| Compound | Symmetry | Case | Functional | Remark | Equilibrium activation energy of diffusion by Ir vacancies, from its most stable site (Ir-rich) [eV] | Equilibrium activation energy of diffusion by Ir vacancies, from its most stable site (Si-rich) [eV] |
|---|---|---|---|---|---|---|
| IrSi | Pnma | dissolved Mo, rich limits set by the pure elements or spontaneous vacancies, ignoring other compounds | PBEsol on r2SCAN geometries | the same calculation in r2SCAN missed its lab check; this route is in doubt | 4.69 | 3.17 |